Computed values

| compound | space group | case | method | remark | result |
|---|---|---|---|---|---|
| oxygen vacancy in amorphous mixed In–Ga oxide, metal ratio In:Ga = 1:1 | - | - | DFT-HSE06 | a learned potential made the glass; not checked against measurements; the RPA puts such levels lower in energy; some of its traps are shallow in r2SCAN, and may ionise in a larger cell | standard deviation over sites of the transition level (+2/0) 0.43 eV; standard deviation over sites of the transition level (+2/0, after any downhill hop at each charge) 0.40 eV; standard deviation over sites of the transition level (+2/0, with both charges kept at one site) 0.36 eV |
| bare Mo(110) | - | reaction MoOCl4 → MoCl4* + O*, 1.12 nm² cell | optB88-vdW//r2SCAN+rVV10 | not checked against measurements | reaction energy (from the separated reactants to the adsorbed products, with the surface annealed) -7.23 eV |
| breakdown of CH$_{3}$OH already adsorbed on Al/Rh-terminated RhAl(110) into CH$_{3}$* and OH* | - | - | harmonic transition-state theory on r2SCAN+rVV10//rev-vdW-DF2 | the same calculation in rev-vdW-DF2 missed its lab check on barriers | log10 of the forward rate constant in s⁻¹ (200 °C) -1.1; log10 of the forward rate constant in s⁻¹ (300 °C) 1.4; log10 of the forward rate constant in s⁻¹ (400 °C) 3.2; log10 of the backward rate constant in s⁻¹ (300 °C, per site at unit coverages) -6.2; log10 of the reaction probability per collision from the gas (300 °C) -8.2 |
| bare Cu(110) following fluorine adsorption, 8.4 × 10¹⁴ cm⁻² F added | - | surface area of 0.72 nm² per cell | r2SCAN+rVV10 | this method missed its lab check on level shifts | work function 7.11 eV; change in work function from the unmodified surface 2.56 eV |
| zincite (zinc(II) oxide) | - | Si$_{\mathrm{Zn}}$–Vac$_{\mathrm{Zn}}$ center, charge +1, spin 1/2, about C1 symmetry, nucleus: O with 4 Zn at 1.97 to 1.98 Å, 3.01 Å from the atom with the most spin | PBEsol on HSE06 geometries | - | isotropic ¹⁷O hyperfine coupling a -0.72 MHz; axial ¹⁷O hyperfine coupling b (A∥ = a + 2b) -6.14 MHz; quadrupole coupling eQVzz/h of ¹⁷O -0.61 MHz; net spin on the atom (in its Voronoi cell) 0.036 electrons |
| Al3 Ni2 | P$\bar{3}$m1 | point defect O$_{\mathrm{i}}$, most stable site, O next to 4 Al, host Ni displaced off the lattice sites, O taken from H2O with release of H2 | PBEsol on rescaled r2SCAN geometries | not checked against measurements | solution energy (without zero-point energy) 0.12 eV; solution energy (with zero-point energy from r2SCAN) -0.11 eV |
| Ge diffusion in the Σ9 symmetric tilt grain boundary of fcc Al with (221) boundary plane and [1$\bar{1}$0] tilt axis | - | - | DFT-PBEsol | the same calculation in r2SCAN missed its lab check | migration barrier of the pair of substitutional Ge and a vacancy on Al sites (along [1-10]) 0.17 eV; migration barrier of the pair of substitutional Ge and a vacancy on Al sites (along [11-4]) 0.38 eV; migration barrier of the Ge interstitial or interstitialcy (along [1-10]) 0.33 eV; migration barrier of the Ge interstitial or interstitialcy (along [11-4]) 0.62 eV |
| an SnS-type monolayer of GeSe | - | at -1% biaxial strain, relaxed from a polar start | DFT-r2SCAN | not checked against measurements | valence band maximum relative to the vacuum above -5.022 eV; conduction band minimum relative to the vacuum above -3.380 eV |
| thermal CoSi$_{2}$ ALD on Si-terminated CoSi$_{2}$(111) with Co(iPr2DAD)2 as the cobalt source and SiH$_{3}$CH$_{3}$ as the subsequent co-reactant | - | doses: 10 Pa for 2 s then 100 Pa for 10 s, with 5 s purges, iPr-dad: 1,4-diisopropyl-1,4-diazabutadiene | a mean-field microkinetic model on optB88-vdW//rev-vdW-DF2 (worse than guessing on published processes) | this model missed its lab check; growth from the precursor alone may be false; the model has no sink for the precursor's carbon, so any that stays limits growth; no growth of CoSi2, with solid C favoured; that may be false, as this functional puts deposition too far uphill; not yet steady | net Co growth per cycle (200 °C) 0.00 atoms/nm²; net Si growth per cycle (200 °C) 0.00 atoms/nm² |
| tetragonal (P42/nmc) phase of HfO$_{2}$ doped with Gd on 6.25% of cation sites, with 1.56% of the O sites vacant for charge compensation | - | lattice-matched to the polar phase's (001) plane under +3% biaxial strain, own minimum-energy orientation, cation disorder from a single Hf$_{30}$Gd$_{2}$O$_{63}$ SQS | DFT (LDA) | not checked against measurements; the tetragonal cell is distorted, and is tetragonal only on average | mean optical permittivity 4.93 |
| gaseous SnEt | - | name: ethyltin | binary-encounter-Bethe (BEB) theory on Hartree-Fock orbitals with an ωB97M-V threshold | not checked against measurements | peak total electron-impact ionization cross section 10.8 Å²; electron energy at the peak of the ionization cross section 57 eV |
| V_O defect in amorphous In-Ga-Zn oxide, In/Ga/Zn = 5/1/6 | - | realization no. 7 of the 162-atom cell, electron chemical potential at the CBM, atomic reference ½O$_{2}$ | HSE06 (relaxed in HSE06) | a learned potential made the glass; not checked against measurements; corrected for the glass's own relaxation | formation energy at the most stable site (charge +2) 1.45 eV |
| Al1 Ge1 Y1 | Cmcm | r²SCAN meta-GGA geometry, axes labelled b, c, a from longest to shortest | HSE06 + Boltzmann transport with a constant mean free path | the same calculation in r2SCAN missed its lab check; so anisotropic that a polycrystal's value can lie far from the mean | apparent carrier density from the size of the mean Hall coefficient at 295 K 1.53 ×10²² cm⁻³; Hall mobility at 295 K per nm of mean free path 1.95 cm²/(V s) |
| ligand dissociation step Al(CH$_{3}$CH(CH$_{2}$)CH$_{3}$)(CH$_{3}$)_ads → Al(CH$_{3}$)_ads + CH$_{3}$CH(CH$_{2}$)CH$_{3}$_ads on the Al-terminated Al$_{3}$Ta(110) slab | - | - | optB88-vdW//rev-vdW-DF2 | the same calculation in rev-vdW-DF2 missed its lab check; no saddle was found on the path; the top lies below the separated reactants or products | energy of the proposed path's top above the adsorbed reactant 0.08 eV |
| neutral Ni atom interacting with a neutral Tl atom in vacuum | - | b = 0 trajectory on the lowest electronic state found, as a function of relative translational energy | scalar-relativistic PBE0 | not checked against measurements | distance of closest approach (at 300 eV) 0.896 Å; distance of closest approach (at 1000 eV) 0.664 Å; distance of closest approach (at 3000 eV) 0.4882 Å |
| gallium(III) arsenide | F$\bar{4}$3m | As_Ga at the ESF on the (111) plane, in the q = 0 charge state | HSE06 on r2SCAN geometries (VASP) | not checked against measurements | segregation energy (on the site nearest the fault plane, negative if bound) -0.111 eV; segregation energy (on the lowest site near the fault, negative if bound) -0.108 eV |
| hexagonal-phase La$_{2}$O$_{3}$(0001) hydroxylated to 10.0 OH groups/nm² | - | (dimethylamino)trimethylsilane adsorbed, 1.20 nm² slab cell, gas phase at 10 Pa | transition-state theory on HSE06-D3(BJ)//r2SCAN+rVV10 | not checked against measurements; the slab has a lower form; the surface has many forms, and lower ones may exist | log10 of the equilibrium fractional coverage by the intact molecule, ignoring reactions (250 °C) -5.4 |
| diamond cubic silicon | - | point defect H$_{\mathrm{i}}$, in the q = -1 charge state | DFT-HSE06 | from a small supercell, whose images affect the defect strongly | distance from H to Si (the 8th to 10th nearest Si) 2.88 Å; stretching force constant between H and Si (the 8th to 10th nearest Si) 0.1 eV/Å² |
| the reaction SiClI2* → SiClI* + I* on Si-terminated Mo3Si(110) | - | - | rev-vdW-DF2 | this method missed its lab check | activation barrier from the adsorbed reactant 0.19 eV |
| intermediate species in Si–O bond rupture through attack of OH⁻ on Si(OSiH$_{3}$)$_{2}$(OH)-OSiH$_{3}$ (a molecular model of SiO$_{2}$) in aqueous medium | - | 3 further explicit waters, etchant at 1 mol/L, associative path; at this point: adduct | ωB97M-V/SMD//B3LYP-D4 | - | Si-O Wiberg bond order (bond to the leaving group) 0.52; intrinsic atomic orbital charge on the central Si 1.84 e; intrinsic atomic orbital charge on the leaving O -1.02 e |
| the reaction Mo((CH3)3CN)2(N(CH3)2)(NH3)* → Mo((CH3)3CN)2(N(CH3)2)* + NH3* on Mo/N-terminated β-Mo2N(001) | - | - | RPBE//rev-vdW-DF2 | the program warned about an electronic state; the barrier may be too low, as DFT didn't follow the whole path | activation barrier from the adsorbed reactant 0.20 eV |
| wurtzite ZnO alloyed with Mg at 33.3% of the cation sites | - | (0001) film, biaxial strain ε = -1%, one Zn$_{32}$Mg$_{16}$O$_{48}$ quasirandom cell, no domain walls | r2SCAN+rVV10 | not checked against measurements | piezoelectric constant e33 1.29 C/m²; piezoelectric constant e31 -0.70 C/m²; piezoelectric constant e15 -0.53 C/m²; piezoelectric constant e31,f of a clamped film -1.36 C/m² |
| bond scission of adsorbed CH$_{3}$CH(C)NCHC that gives CH$_{3}$C(C)NCHC* and H* on nickel (111) | - | - | rev-vdW-DF2 | not checked against measurements | reaction energy (each species adsorbed separately) -0.48 eV |
| reaction cyclo[CH(SiI2)CHCHCHCH]* → cyclo[CH(SiI)CHCHCHCH]* + I* on Si-terminated hexagonal MoSi2(10-11) | - | - | optB88-vdW//rev-vdW-DF2 | not checked against measurements; the surface itself rearranges | reaction energy (each species adsorbed separately) -1.01 eV |